PBEsol predicts that PdNb2Si2 (Immm, orthorhombic) (-1.5% uniaxial strain along [100]) (remark: without LO-TO splitting) has a highest phonon wavenumber at q = 0 (without LO–TO splitting) of 501 cm^-1. PBEsol predicts that LuCaNaF6 (P3, trigonal) has an average electron effective mass of 0.53 m0. PBEsol gives MoVF6 (R-3, rhombohedral) (+2.25% uniaxial strain along [11-20]) a lowest zone-center optical phonon frequency (negative if imaginary) of 97.82 cm^-1. rVV10 gives Cu2SiO3 (Cmc21) (-1.6% biaxial strain in the (100) plane) a mean atomic volume of 13.2 Å^3/atom.